{"compound": "O + Y system (two neutral atoms in free space)", "system": "lowest state identified, atoms colliding head-on, vs. initial relative kinetic energy", "method": "scalar-relativistic CCSD(T)", "remark": "not checked against measurements", "classical turning point at 1000 eV [Å]": 0.4304}
{"compound": "pristine am-InGaZnO₄ surface", "system": "surface O atom (bonded to Ga, and to C of the adsorbate; 0.2 Å above the adsorbate-free surface's top heavy atom) beside intact adsorbed CO, 0.86 nm⁻² coverage", "method": "PBEsol ΔSCF on r2SCAN+rVV10 geometries", "remark": "its lab check passed, but had no case like this; one small patch, and a learned potential made the glass; a bond of the surface opens", "O 1s core-electron binding energy (CEBE) from the adsorbate-free substrate's vacuum level on a scale anchored to one measured line [eV]": 537.36, "O 1s CLS relative to the substrate component [eV]": 1.27}